Calculations on Cd3Mg4MnS4Te4 [Cm] with r2SCAN yield a minimum distance from Mg to its nearest neighbors of 2.439 Å and a longest center-to-vertex distance in the Mg coordination polyhedron of 2.777 Å.
With HSE06, we obtain for AgAlMgSe3 [Cm] a minimum distance from Mg to its nearest neighbors of 2.533 Å and a longest center-to-vertex distance in the Mg coordination polyhedron of 2.619 Å.